Computed values

| Formula | System | Theory | O Bader charge (ground state) [e] | Bader charge of O with the core hole (hole charge included) [e] | Bader electrons gained by the adsorbate upon core-hole creation (overestimates the charge transfer) |
|---|---|---|---|---|---|
| hydroxylated (-111) surface of monoclinic HfO<sub>2</sub> (2.3 terminal OH/nm², 2.3 bridging OH/nm², 2.3 H<sub>2</sub>O/nm²) | O atom (bonded to C, and to Hf of the surface) of intact adsorbed Mo(CO)6, areal coverage of 0.76 per square nanometer | r2SCAN on r2SCAN+rVV10 geometries | -1.19 | -0.73 | 0.07 |